Computed values

## AgPtSb (F-43m)
DFT (LDA) results
DOS within ~0.2 eV of E_F: 0.477 states/eV per atom
⟨v_F⟩: 8.410 10⁵ m/s
directionally averaged bare plasma frequency: 6.794 eV
mean ρ_0 × λ over crystal directions: 9.371 10⁻¹⁶ Ω m²

## Cd5ZnSeS3Te2 (Cm), -2% biaxial strain in the (010) plane
Stillinger-Weber (force field) results
remark: without LO-TO splitting
highest-frequency Γ mode without LO–TO splitting: 414 cm^-1

## CsAt (Pm-3m)
r2SCAN+D3(BJ)-ATM results
largest normal-mode wavenumber at the simulation cell's Brillouin-zone center: 60.89 cm^-1

## TlAsF6 (R-3), -3% biaxial strain in the (11-20) plane
GW (G0W0@PBEsol) results
calculated direct band gap: 8.582 eV

## ordered Na0.5Rb0.5BiSe2 (C2), on the lattice of NaRbBi2S4
hybrid DFT (HSE06) results
calculated band-gap energy: 1.51 eV

## Co2HfSi2 (I4/mmm)
DFT (r2SCAN) results
phonon contribution to the basal-plane electrical resistivity at room temperature: 18.00 μΩ·cm
ρ_c (phonon-limited, 300 K): 7.426 μΩ·cm
dimensionless electron–phonon coupling λ_el-ph: 0.221
electron MFP at room temperature: 11.22 nm

## Ag2BiGaTe4 (I-4)
r2SCAN+D3(BJ) results
direction-averaged hole mass m_h (harmonic mean): 0.492 m_0

## H2HgF4 (C2/m)
r2SCAN+D3(BJ) results
remark: doubtful: two programs disagree under rVV10; without LO-TO splitting
highest-frequency Γ mode without LO–TO splitting: 2714 cm^-1

## TiAuZnGa (Pmmm)
HSE12s results
calculated band-gap energy: 0.00 eV

## KHF2 (R-3m)
DFT (r2SCAN) results
softest optical mode frequency at q = 0 (negative if unstable): 135.3 cm^-1
mean electronic dielectric constant ε_∞: 1.669
static refractive index n(0) averaged over directions: 1.292
birefringence n_∥ − n_⊥ relative to the optic axis: 0.044
observed: KHF2 (I4/mcm): refractive index 1.352 (at 589 nm, middle principal value)

## ordered W0.375Mo0.625 (Fmmm)
HSEsol results
calculated band-gap energy: 0.00 eV

## CdGePAs (I212121)
DFT (r2SCAN) results
softest optical mode frequency at q = 0 (negative if unstable): 54.30 cm^-1